Task: estimate the GGA-PBEsol result for a neutral Va$_{N}$ center (site 3 of 4) in tetragonal yttrium scandium nitride YSc$_5$N$_6$ (P4/mmm) (48-atom host supercell).
Answer: calculated gap between the highest occupied and lowest unoccupied levels 0.000 eV

Task: estimate the rMS-RPBEl result for monoclinic Al$_2$Ga$_4$SeS$_5$ (Cm) (remark: doubtful: it includes the strain energy of another functional's geometry).
Answer: enthalpy of formation -0.6 eV atom⁻¹

Task: estimate the PBEsol+D3 result for a tetragonal barium zinc silicide BaZn$_2$Si$_2$(100) slab (I4/mmm) (6.7-Å-thick slab).
Answer: density of states within about 0.2 eV of the Fermi energy 0.420 states/eV per atom

Q: What does r2SCAN+rVV10 give for a Sb$_{Mn}$ center (site 2 of 2) in triclinic manganese bismuth sulfide MnBi$_2$S$_4$ (P$\bar{1}$) (1 out of 4) (remark: not the ground state; doubtful: the moment doesn't fit the electron count, so bands are partly filled on this k-mesh)?
A: The calculated largest gap near E$_F$ is 0.902 eV and the calculated gap between the highest occupied and lowest unoccupied levels is 0.000 eV.